vdW-DF-C09 predicts that CaMg4Ge3 (P4/mmm, no. 123) has a near-Fermi-level density of states (DOS, window half-width ≈ 0.2 eV) of 0.192 states/eV per atom.